Crystal & Method & lg(k$_{fwd}$/s⁻¹) at 200 °C & lg(k$_{fwd}$/s⁻¹) at 300 °C & lg(k$_{fwd}$/s⁻¹) at 400 °C & log10 k$_{b}$ (s⁻¹ per site, unit coverages) at 300 °C \\
\hline
the reaction CCCHCHO* → CHCHCC* + O* on Ir(100) & harmonic transition-state theory on RPBE//rev-vdW-DF2 & 2.9 & 4.6 & 5.9 & 2.3 \\